DFT results

Task: estimate the HSE06 on r2SCAN geometries result for GaN (P63mc) with Bi on 2.78% of the N sites (1.2×10²¹ cm⁻³) (periodic array of neutral dopants, at the undoped r2SCAN lattice, no spin-orbit coupling) (remark: not checked against measurements).
Answer: calculated centroid of the lowest in-gap impurity band above the VBM 0.86 eV, calculated EIB,bottom − EV for the lowest impurity band in the gap 0.82 eV, calculated top of the lowest impurity-derived gap band above Ev 1.02 eV, occupation of the lowest dopant-induced band in the gap 100 %, share on Bi of the lowest impurity band in the gap 38 % and Bi-neighbor share of the lowest in-gap impurity band 22 %

Q: What does TASK on r2SCAN+rVV10 geometries give for 2H-WSe2:Os (P63/mmc, [Os] = 6.7×10²⁰ cm⁻³, 4.17% of W sites) (bulk, supercell with neutral dopants, fixed undoped r2SCAN+rVV10 lattice, Wyckoff site symmetry mm2, spin-orbit coupling omitted) (remark: not checked against measurements)?
A: The calculated centroid of the lowest in-gap impurity band above the VBM is 0.57 eV, the calculated EIB,bottom − EV for the lowest impurity band in the gap is 0.44 eV, the calculated top of the lowest impurity-derived gap band above Ev is 0.64 eV, the occupation of the lowest dopant-induced band in the gap is 100 %, the share on Os of the lowest impurity band in the gap is 23 % and the Os-neighbor share of the lowest in-gap impurity band is 11 %.

Task: estimate the LAK on r2SCAN geometries result for rutile GeO2 (P42/mnm) with Ce/(Ce+Ge) = 6.25% (2.2×10²¹ cm⁻³) (neutral dopant superlattice, lattice fixed at the undoped r2SCAN value, D2h site, without SOC) (remark: not checked against measurements; another form is close in energy, and other methods may prefer it).
Answer: calculated centroid of the lowest in-gap impurity band above the VBM 2.79 eV, calculated EIB,bottom − EV for the lowest impurity band in the gap 2.79 eV, calculated top of the lowest impurity-derived gap band above Ev 2.80 eV, occupation of the lowest dopant-induced band in the gap 0.0 %, share on Ce of the lowest impurity band in the gap 99 % and Ce-neighbor share of the lowest in-gap impurity band 0.0 %